{"formula": "Co3Pt2PdNi2", "sg": "Pmmm", "case": "-1.2% uniaxial strain along [001]", "xc": "DFT-LDA", "magnetic moment [μ_B/atom]": 1.0}